Simulation summary

With r2SCAN on r2SCAN+rVV10 geometries, we obtain for a surface Ga atom (bonded to 3 As, and to N of the adsorbate; 0.2 Å below the adsorbate-free surface's top heavy atom) beside the adsorbed product of the step N2H4 → NHNH2* + H* (N2H4 dissociates at a bond to H) on bare GaAs(110) (coverage 0.74 per nm²) (remark: the product may have lower forms) a net Bader charge of the gallium atom in the ground state of 0.96 e and a final-state Bader charge of Ga, including the core-hole charge of 0.96 e.
With r2SCAN meta-GGA, we obtain for vacancy-mediated migration of gallium in molybdenum monocarbide (MoC) (space group P-6m2, hexagonal) (on the C sublattice, in a pair with one C vacancy) a Bader charge of Ga in the lowest-energy configuration of -0.21 e, a magnetic moment of the gallium atom in the minimum-energy configuration of 0 μ_B, a relaxation volume Ω_rel of the lowest-energy state of 10.6 Å^3, a shortest Ga-Mo distance in the lowest-energy state of 2.33 Å and a shortest Ga-C distance in the lowest-energy state of 2.82 Å.
Calculations on a Ga atom (bonded to 3 C, and to O of the surface) of intact adsorbed Ga(tBu)3 on α-cristobalite SiO2 (101) with silanol number α_OH = 4.9 nm⁻² (single silanols) (adsorbed at an areal density of 0.61/nm²) with r2SCAN on r2SCAN+rVV10 geometries yield a net Bader charge of the gallium atom in the ground state of 1.25 e, a final-state Bader charge of Ga, including the core-hole charge of 1.46 e and a change in adsorbate Bader electron population from the ground state to the core-hole state (overestimates electron transfer) of 0.09.